DFT results

* Co2NaTeO6 [R3]: r2SCAN+U net spin magnetic moment including spin–orbit interaction 3.00 μB per formula unit
* In2Pd3Ba [Cmcm]: r2SCAN meta-GGA ε2^inter(3 eV) 7.6, ε2^inter(5 eV) 4.0
* SrPtSn [C2/m]: r2SCAN meta-GGA real part ε1 of the complex permittivity for 633 nm light -3.5, imaginary part of the dielectric function at 633 nm 13
* AuBiBaSe3 [P2_1/m]: r2SCAN+rVV10 hole mass along the b-axis 0.41 m₀, hole mass along the a-axis 4.9 m₀
* Au3Ba2P [Pmm2]: r2SCAN meta-GGA shear modulus 23.6 GPa, Young's modulus of elasticity 62.3 GPa, Poisson's ratio 0.32, density 9.10 g/cm^3, modulus of hydrostatic compression 55.9 GPa, elastic anisotropy index Aᵁ 0.25
* NaYMnWO6 [P21]: r2SCAN+U principal EFG component Vzz at the Na site -0.71 ×10²¹ V/m², electric field gradient asymmetry η at the sodium nucleus 0.88, Na quadrupolar coupling constant CQ (absolute value) 1.77 MHz, highest NQR transition frequency for Na 0.995 MHz, principal EFG component Vzz at the Y site -5.63 ×10²¹ V/m², electric field gradient asymmetry η at the yttrium nucleus 0.43
* Sc4Ta2Sn3C3 [C2/c]: r2SCAN meta-GGA D(EF) with spin-orbit interaction 0.35 per eV per atom
* Fe2Ba3O5Te [P4/mmm]: r2SCAN meta-GGA in-plane (ab) hole effective mass 0.49 m₀
* InCo2Sc2 [Cmmm]: r2SCAN meta-GGA average QTAIM charge of Sc 1.49 e, average QTAIM charge of Co -1.04 e, average QTAIM charge of In -0.90 e
* TiSeO3F2 [P2_1/c]: r2SCAN+rVV10 n(F 2p) per atom summed over filled states 5.5, mean energy of the filled fluorine 2p states measured from the valence band edge -3.18 eV
* Rh4MgSc [F-43m]: r2SCAN meta-GGA principal EFG component Vzz at the Sc site 0.00 ×10²¹ V/m², principal EFG component Vzz at the Mg site 0.00 ×10²¹ V/m², principal EFG component Vzz at the Rh site -1.14 ×10²¹ V/m², electric field gradient asymmetry η at the rhodium nucleus 0.00
* Cs2Ac2NpS6 [C2/m]: r2SCAN+rVV10 average volume per atom 36 A^3/atom